We ran r²SCAN on RuScSb [Pnma] and found that its density of states at the Fermi energy is 0.21 per eV per atom.
When CoLaC$_2$ [Cc] is calculated with r²SCAN, the per-atom electron population of the occupied La(5d) states is 1.9, the mean energy of the filled lanthanum 5d states measured from the Fermi level is -3.67 eV, the per-atom electron population of the occupied La(4f) states is 0.2, the mean energy of the filled lanthanum 4f states measured from the Fermi level is -2.18 eV, the per-atom electron population of the occupied Co(3d) states is 7.8 and the mean energy of the filled cobalt 3d states measured from the Fermi level is -1.65 eV.
We ran r2SCAN shifted to the HSE06 gap on PaLa$_2$NaN$_4$ [Fmm2] and found that its calculated onset energy in excess of the band gap E$_g$ is 1.09 eV, its direct absorption onset at α = 10 μm⁻¹ is 3.00 eV, its direct-transition absorption coefficient α(589 nm) is 0.80 per μm and its photovoltaic efficiency limit of a 0.5 μm film from direct optical transitions is 12.8 %.
We ran r²SCAN on Pt$_5$Pr [P6/mmm] and found that its DOS(E$_F$) (with SOC) is 0.65 per eV per atom.
We ran r²SCAN on Y3TaPd12 [P4/mmm] and found that its reflectance at 450 nm is 55 %, its reflectance at 550 nm is 54 %, its reflectance at 633 nm is 56 % and its reflectance at 650 nm is 56 %.
When GdKCs$_2$Br$_6$ [Fm$\bar{3}$m] is calculated with HSE06, the calculated band gap E$_g$ is 5.42 eV.
When BiNiMg$_4$ [C2/c] is calculated with r²SCAN, the Ni 3d projected DOS at the Fermi level (states/eV per Ni atom) is 0.33, the Bi 6s projected DOS at the Fermi level (states/eV per Bi atom) is 0.022 and the Bi 6p projected DOS at the Fermi level (states/eV per Bi atom) is 0.26.
We ran r2SCAN+rVV10 on PmNdK$_2$Te$_4$ [P2/m] and found that its effective hole mass parallel to b is 0.39 mₑ, its hole effective mass along the a axis is 0.39 mₑ and its hole effective mass m$_h$* normal to the (001) plane is 2.0 mₑ.
We ran r²SCAN on AlMn$_8$CrTa$_2$ [Cm] and found that its DOS(E$_F$) (with SOC) is 0.59 per eV per atom and its atomization energy per atom with SOC is 4.00 eV per atom.
We ran r2SCAN+rVV10 on Zn$_7$Rb$_4$As$_7$ [Cmcm] and found that its reflectance at 450 nm is 33 %, its reflectance at 550 nm is 29 %, its reflectance at 633 nm is 28 % and its reflectance at 650 nm is 28 %.
When Ca3Cu6Sn5 [Immm] is calculated with r²SCAN, the density of states at the Fermi energy is 0.36 per eV per atom.
When scheelite-type VLuO$_4$ is calculated with r²SCAN, the per-atom electron population of the occupied O(2p) states is 4.8 and the O 2p-band center vs. VBM (occupied states) is -2.38 eV.